Computed values

| formula | symmetry | case | theory | remark | result |
|---|---|---|---|---|---|
| SiC | F-43m | Si vacancy at the Si core of the Lomer edge dislocation, Burgers vector 1/2⟨110⟩, line along ⟨110⟩, glide plane (001), core structure: 5/7 ring, one defect per 12.3 Å of line | DFT-r2SCAN | this method missed its lab check in Si; the crystal between the cell's cores is strongly sheared; a neighbour fills the vacancy at the core or in the bulk | defect–dislocation interaction energy, attraction counted as positive, Fermi energy 0.34 eV above the valence band edge 2.97 eV; defect–dislocation interaction energy, attraction counted as positive, Fermi energy 1.66 eV above the valence band edge 3.30 eV |
| Si (silicon) | Fd3̄m | interstitial Al at the Frank partial of vacancy type, Burgers vector 1/3⟨111⟩, line along ⟨110⟩, fault plane (111), core structure: 5/7 ring, with every atom fourfold, one defect per 15.4 Å of line | DFT-r2SCAN | this method missed its lab check | defect–dislocation interaction energy, attraction counted as positive, Fermi energy 0.15 eV above the valence band edge 1.45 eV; defect–dislocation interaction energy, attraction counted as positive, Fermi energy 0.54 eV above the valence band edge 1.81 eV |